r²SCAN predicts that EuPdPtAl2 [P4/nmm] has an electrons per atom (filled shells, Eu 5d) of 1.7, a band centre from the Fermi level (filled shells, Eu 5d) of -3.14 eV, an electrons per atom (filled shells, Eu 4f) of 6.8, a band centre from the Fermi level (filled shells, Eu 4f) of -0.36 eV, an electrons per atom (filled shells, Pd 4d) of 9.3 and a band centre from the Fermi level (filled shells, Pd 4d) of -3.70 eV.
r²SCAN gives SrCa5Pd6 [Immm] a colour CIELAB (L*) of 84, a colour CIELAB (a*) of 1, a colour CIELAB (b*) of 16 and a colour CIELAB (C*) of 16.
HSE06 gives Li2H4TeO6 [C2/c] a calculated band gap of 5.09 eV.
r²SCAN+U gives 4H-BaCrO3 [P63/mmc] an absorption of a small sphere in water (400 to 700 nm) of 4.8 μm²/μm³ and an absorption of a small sphere in water (700 to 1350 nm) of 9.0 μm²/μm³.
r²SCAN predicts that ordered Hf0.75Ti0.25C [Pm-3m] has a unscreened plasma energy of free electrons of 3.51 eV, a lowest plasmon of 10.29 eV, a sunlight absorbed by an opaque piece of 50 %, a daylight through a 10 nm film of 30 % and a mean interband ε2 from 800 to 2500 nm of 25.
r²SCAN predicts that FeNiP4 [P2/m] has a nearest neighbours (Fe–P) of 2.21 Å, a nearest neighbours (P–P) of 2.21 Å and a nearest neighbours (Ni–P) of 2.27 Å.
r²SCAN gives LaFeZn11 [C2/m] a states at the Fermi level of 0.29 per eV per atom.
r²SCAN+rVV10 gives zinc-blende InP [F-43m] a bulk over shear modulus of 2.09, a longitudinal sound speed of 4.94 km/s, a transverse sound speed of 2.67 km/s, a mean sound speed of 2.98 km/s, a Debye temperature of 302 K and a minimum lattice thermal conductivity of 0.66 W/(m K). Experiment gives it a longitudinal speed of sound of 4.99 km/s, a transverse speed of sound of 3.08 km/s and a Debye temperature of 321 K (zincblende, 300 K).
HSE06 gives Na2BaNiH8 [P-3m1] a calculated least direct gap of 2.73 eV and a calculated band gap with spin-orbit coupling of 1.70 eV.
r²SCAN gives VRhAl5 [P4/mmm] a formation energy of -0.50 eV per atom.
r²SCAN predicts that YTaSi [I4/mmm] has a states at the Fermi level per eV per atom of its element (Y 4d) of 0.56, a states at the Fermi level per eV per atom of its element (Ta 5d) of 0.73 and a states at the Fermi level per eV per atom of its element (Si 3p) of 0.23.
r²SCAN shifted to the HSE06 gap predicts that FrRbAu2 [Amm2] has a refractive index at long wavelengths of 3.53, an electronic permittivity of 12.5, a refractive index at 589 nm of 2.55, a birefringence at long wavelengths of 1.176, a birefringence at 589 nm of 0.298 and an onset of direct absorption at 1 per μm of 0.24 eV.